G0W0@ωB97X-D3(BJ)//ωB97X-D3(BJ) run on gaseous Nb(NMe2)4, name: tetrakis(dimethylamido)niobium (remark: not checked against measurements) finished: BE of occupied level 7 (levels counted from the highest, degeneracies grouped) = 12.7 eV, BE of occupied level 8 (levels counted from the highest, degeneracies grouped) = 13.5 eV, BE of occupied level 9 (levels counted from the highest, degeneracies grouped) = 14.6 eV, BE of occupied level 10 (levels counted from the highest, degeneracies grouped) = 14.9 eV, BE of occupied level 11 (levels counted from the highest, degeneracies grouped) = 15.0 eV, BE of occupied level 12 (levels counted from the highest, degeneracies grouped) = 15.2 eV
G0W0@ωB97X-D3(BJ)//ωB97X-D3(BJ) run on gaseous VCl3(NHtBu), name: (tert-butylamido)trichlorovanadium (remark: not checked against measurements) finished: BE of occupied level 7 (levels counted from the highest, degeneracies grouped) = 12.3 eV, BE of occupied level 8 (levels counted from the highest, degeneracies grouped) = 12.4 eV, BE of occupied level 9 (levels counted from the highest, degeneracies grouped) = 12.5 eV, BE of occupied level 10 (levels counted from the highest, degeneracies grouped) = 12.5 eV, BE of occupied level 11 (levels counted from the highest, degeneracies grouped) = 12.8 eV, BE of occupied level 12 (levels counted from the highest, degeneracies grouped) = 12.9 eV
G0W0@ωB97X-D3(BJ)//ωB97X-D3(BJ) run on gaseous IrCp(OH2), name: aqua(cyclopentadienyl)iridium (remark: not checked against measurements; a ground state's spin is unsure) finished: BE of occupied level 7 (levels counted from the highest, degeneracies grouped) = 7.8 eV, BE of occupied level 8 (levels counted from the highest, degeneracies grouped) = 9.2 eV, BE of occupied level 9 (levels counted from the highest, degeneracies grouped) = 9.9 eV, BE of occupied level 10 (levels counted from the highest, degeneracies grouped) = 12.8 eV, BE of occupied level 11 (levels counted from the highest, degeneracies grouped) = 12.8 eV, BE of occupied level 12 (levels counted from the highest, degeneracies grouped) = 13.5 eV
G0W0@ωB97X-D3(BJ)//ωB97X-D3(BJ) run on gaseous Ru(C4H6), name: (butadiene)ruthenium (remark: not checked against measurements) finished: BE of occupied level 7 (levels counted from the highest, degeneracies grouped) = 13.0 eV, BE of occupied level 8 (levels counted from the highest, degeneracies grouped) = 13.6 eV, BE of occupied level 9 (levels counted from the highest, degeneracies grouped) = 14.6 eV, BE of occupied level 10 (levels counted from the highest, degeneracies grouped) = 16.4 eV, BE of occupied level 11 (levels counted from the highest, degeneracies grouped) = 17.4 eV, BE of occupied level 12 (levels counted from the highest, degeneracies grouped) = 20.2 eV
G0W0@ωB97X-D3(BJ)//ωB97X-D3(BJ) run on gaseous IrOF3, name: trifluorooxoiridium (remark: not checked against measurements) finished: BE of occupied level 7 (levels counted from the highest, degeneracies grouped) = 17.0 eV, BE of occupied level 8 (levels counted from the highest, degeneracies grouped) = 17.9 eV, BE of occupied level 9 (levels counted from the highest, degeneracies grouped) = 18.7 eV, BE of occupied level 10 (levels counted from the highest, degeneracies grouped) = 19.1 eV, BE of occupied level 11 (levels counted from the highest, degeneracies grouped) = 32.5 eV, BE of occupied level 12 (levels counted from the highest, degeneracies grouped) = 36.5 eV
G0W0@ωB97X-D3(BJ)//ωB97X-D3(BJ) run on gaseous CCl2Br, name: bromodichloromethyl radical (remark: not checked against measurements) finished: BE of occupied level 7 (levels counted from the highest, degeneracies grouped) = 12.9 eV, BE of occupied level 8 (levels counted from the highest, degeneracies grouped) = 14.2 eV, BE of occupied level 9 (levels counted from the highest, degeneracies grouped) = 15.2 eV, BE of occupied level 10 (levels counted from the highest, degeneracies grouped) = 15.9 eV, BE of occupied level 11 (levels counted from the highest, degeneracies grouped) = 16.3 eV, BE of occupied level 12 (levels counted from the highest, degeneracies grouped) = 19.4 eV
G0W0@ωB97X-D3(BJ)//ωB97X-D3(BJ) run on gaseous SeCl(NHMe), name: chloro(methylamido)selenium finished: BE of occupied level 7 (levels counted from the highest, degeneracies grouped) = 15.3 eV, BE of occupied level 8 (levels counted from the highest, degeneracies grouped) = 15.7 eV, BE of occupied level 9 (levels counted from the highest, degeneracies grouped) = 17.0 eV
G0W0@ωB97X-D3(BJ)//ωB97X-D3(BJ) run on gaseous Ga(OMe)2, name: dimethoxogallium (remark: not checked against measurements) finished: BE of occupied level 7 (levels counted from the highest, degeneracies grouped) = 12.1 eV, BE of occupied level 8 (levels counted from the highest, degeneracies grouped) = 14.3 eV, BE of occupied level 9 (levels counted from the highest, degeneracies grouped) = 15.1 eV, BE of occupied level 10 (levels counted from the highest, degeneracies grouped) = 15.4 eV, BE of occupied level 11 (levels counted from the highest, degeneracies grouped) = 15.5 eV, BE of occupied level 12 (levels counted from the highest, degeneracies grouped) = 15.7 eV
G0W0@ωB97X-D3(BJ)//ωB97X-D3(BJ) run on gaseous CH3OO, name: methylperoxyl radical (remark: not checked against measurements) finished: BE of occupied level 7 (levels counted from the highest, degeneracies grouped) = 15.0 eV, BE of occupied level 8 (levels counted from the highest, degeneracies grouped) = 17.0 eV, BE of occupied level 9 (levels counted from the highest, degeneracies grouped) = 17.4 eV, BE of occupied level 10 (levels counted from the highest, degeneracies grouped) = 17.5 eV, BE of occupied level 11 (levels counted from the highest, degeneracies grouped) = 17.9 eV, BE of occupied level 12 (levels counted from the highest, degeneracies grouped) = 18.0 eV
G0W0@ωB97X-D3(BJ)//ωB97X-D3(BJ) run on gaseous TaF3(OH), name: trifluoro(hydroxo)tantalum (remark: not checked against measurements) finished: BE of occupied level 7 (levels counted from the highest, degeneracies grouped) = 16.0 eV, BE of occupied level 8 (levels counted from the highest, degeneracies grouped) = 16.4 eV, BE of occupied level 9 (levels counted from the highest, degeneracies grouped) = 17.0 eV, BE of occupied level 10 (levels counted from the highest, degeneracies grouped) = 18.8 eV, BE of occupied level 11 (levels counted from the highest, degeneracies grouped) = 31.6 eV, BE of occupied level 12 (levels counted from the highest, degeneracies grouped) = 36.1 eV
G0W0@ωB97X-D3(BJ)//ωB97X-D3(BJ) run on gaseous cyclohexanone finished: BE of occupied level 7 (levels counted from the highest, degeneracies grouped) = 14.3 eV, BE of occupied level 8 (levels counted from the highest, degeneracies grouped) = 14.6 eV, BE of occupied level 9 (levels counted from the highest, degeneracies grouped) = 15.3 eV, BE of occupied level 10 (levels counted from the highest, degeneracies grouped) = 15.7 eV, BE of occupied level 11 (levels counted from the highest, degeneracies grouped) = 15.9 eV, BE of occupied level 12 (levels counted from the highest, degeneracies grouped) = 16.4 eV
G0W0@ωB97X-D3(BJ)//ωB97X-D3(BJ) run on gaseous P(NEtMe)2(OH), name: bis(ethylmethylamino)(hydroxy)phosphine finished: BE of occupied level 7 (levels counted from the highest, degeneracies grouped) = 13.2 eV, BE of occupied level 8 (levels counted from the highest, degeneracies grouped) = 13.8 eV, BE of occupied level 9 (levels counted from the highest, degeneracies grouped) = 14.2 eV, BE of occupied level 10 (levels counted from the highest, degeneracies grouped) = 14.5 eV, BE of occupied level 11 (levels counted from the highest, degeneracies grouped) = 14.9 eV, BE of occupied level 12 (levels counted from the highest, degeneracies grouped) = 15.2 eV
G0W0@ωB97X-D3(BJ)//ωB97X-D3(BJ) run on gaseous AsCl2(hmds), name: (bis(trimethylsilyl)amino)dichloroarsine finished: BE of occupied level 7 (levels counted from the highest, degeneracies grouped) = 11.9 eV, BE of occupied level 8 (levels counted from the highest, degeneracies grouped) = 12.1 eV, BE of occupied level 9 (levels counted from the highest, degeneracies grouped) = 12.6 eV, BE of occupied level 10 (levels counted from the highest, degeneracies grouped) = 13.6 eV, BE of occupied level 11 (levels counted from the highest, degeneracies grouped) = 13.9 eV, BE of occupied level 12 (levels counted from the highest, degeneracies grouped) = 14.2 eV
G0W0@ωB97X-D3(BJ)//ωB97X-D3(BJ) run on gaseous SeF4, name: selenium tetrafluoride finished: BE of occupied level 7 (levels counted from the highest, degeneracies grouped) = 19.6 eV
G0W0@ωB97X-D3(BJ)//ωB97X-D3(BJ) run on gaseous TiOI, name: iodooxotitanium (remark: not checked against measurements) finished: BE of occupied level 7 (levels counted from the highest, degeneracies grouped) = 12.1 eV, BE of occupied level 8 (levels counted from the highest, degeneracies grouped) = 20.2 eV, BE of occupied level 9 (levels counted from the highest, degeneracies grouped) = 27.1 eV
G0W0@ωB97X-D3(BJ)//ωB97X-D3(BJ) run on gaseous Ru(EtCp)(dmpd), name: (2,4-dimethylpentadienyl)(ethylcyclopentadienyl)ruthenium (DER) (remark: not checked against measurements) finished: BE of occupied level 7 (levels counted from the highest, degeneracies grouped) = 9.8 eV, BE of occupied level 8 (levels counted from the highest, degeneracies grouped) = 10.9 eV, BE of occupied level 9 (levels counted from the highest, degeneracies grouped) = 12.0 eV, BE of occupied level 10 (levels counted from the highest, degeneracies grouped) = 12.3 eV, BE of occupied level 11 (levels counted from the highest, degeneracies grouped) = 12.6 eV, BE of occupied level 12 (levels counted from the highest, degeneracies grouped) = 12.9 eV